formula  symmetry  functional  remark  hole conductivity effective mass (directional harmonic mean) [m_0]
osmium tetroxide (OsO4)  C2/c  r²SCAN+D3(BJ)  doubtful  4.279